Simulation summary

According to r²SCAN+rVV10, the etch step (*Si)(*SiF)2SiF + Cl(g) → (*Si)(*SiF)SiClF + *SiF• (Cl• breaking the Si-Si chain bond) on F-terminated Si(110) (one F per surface Si atom) (1.25 nm² cell) (remark: not checked against measurements; other bonds change too; without the halogen atom's spin-orbit coupling) has a reaction energy (from the separated reactants to the product) of -1.27 eV.
According to HSE06 hybrid DFT, a S–vacancy defect pair (S_{O}–v_{O}) in rutile stannic oxide (in the lowest form on its migration path) (remark: a rival form or path lies close; not checked against measurements) has a lowest principal value of the elastic dipole (positive if it expands the crystal) (charge +2, Fermi level at the valence band top) of 11.2 eV, a middle principal value of the elastic dipole (positive if it expands the crystal) (charge +2, Fermi level at the valence band top) of 15.3 eV and a highest principal value of the elastic dipole (positive if it expands the crystal) (charge +2, Fermi level at the valence band top) of 23.2 eV.
At the r²SCAN ΔSCF on HSE06+D3(BJ) geometries level, a Se atom (bonded to 3 W at 2.51 to 2.52 Å; 3.1 Å from the defect's centre; 1.6 Å into the monolayer WSe2 from the interface) at an O dangling bond (backed by two Hf) with F in place of the O (charge 0; 1.4 Å into the amorphous HfO2 from the interface) in a stack of amorphous HfO2 on monolayer WSe2 (remark: atoms' shifts narrowly missed their lab check; one small model of the interface) shows a core-level Se 3d binding-energy shift (relative to the mean line inside the monolayer WSe2 without the defect) of -0.06 eV.
At the HSE06 on r²SCAN geometries level, Li interstitial at the Ga-core 90° Shockley partial dislocation in gallium(III) phosphide (GaP) (space group F-43m, No. 216) (Burgers vector 1/6⟨112⟩, line along ⟨110⟩, glide plane (111), core structure: glide set, with the double-period reconstruction, one defect per 15.4 Å of line) (remark: the same calculation in r2SCAN missed its lab check in Si; includes the potential of a charged line, which depends on the cell) shows a binding energy to the dislocation (positive if they attract, Fermi level 0.75 eV above the valence band) of 0.68 eV and a binding energy to the dislocation (positive if they attract, Fermi level 1.72 eV above the valence band) of 0.68 eV.
At the r2SCAN meta-GGA level, Ni-for-Al substitution at the Σ5 (310)[001] symmetric tilt grain boundary in RhAl of CsCl type (one solute atom per 0.84 nm²) (remark: not checked against measurements) shows a Rice-Wang change in the work of separation per solute atom (negative if embrittling) (solute at its most stable site on either fracture surface) of 0.71 eV, a change in the work of separation per area (solute at its most stable site on either fracture surface) of 0.14 J/m² and a free-surface segregation energy from a substitutional site in bulk RhAl (negative if bound) (solute at its most stable site on either fracture surface) of 0.35 eV.
According to HSE06 (partly with r²SCAN force constants) + T-matrix and Boltzmann transport, a substitutional Be dopant in diamond (carbon) (charge +1, 3 unpaired electrons, no free-carrier scattering, 1e20 defects/cm³) (remark: the same calculation in r2SCAN missed its lab check on dopants that give free carriers; leaves out scattering by the defect's spin or reorientation; from a small supercell, whose images affect the defect strongly) has a reduction of the lattice thermal conductivity at 300 K of 63 % and an added thermal resistivity at 300 K of 0.64 m K/kW.
According to r2SCAN meta-GGA, a substitutional Li impurity at the In site in zinc-blende indium(III) phosphide (space group F-43m, No. 216) (charge -2, Td symmetry, local vibrational mode: the highest of 3, 3-fold degenerate) has a harmonic wavenumber of 413 cm-1, a harmonic wavenumber (64-site cell, one k-point) of 422 cm-1 and a harmonic wavenumber (⁶Li in place of ⁷Li at the defect's Li) of 440 cm-1.
At the DFT (PBEsol) level, the band of the rock of CH3 bonded to Ga (2 modes per cell) at the reacting site after the step O-GaMe2* + H2O → O-GaMe(OH)* + CH4 (earlier: GaMe3 binds at O-H and loses Me as CH4) on a-InGaZnO4 (6.9 OH/nm²) (1.2 nm² cell) (remark: such values missed their lab check in r2SCAN+rVV10; one small patch, and a learned potential made the glass; the product may have lower forms) shows a harmonic wavenumber (intensity-weighted mean) of 729 cm-1.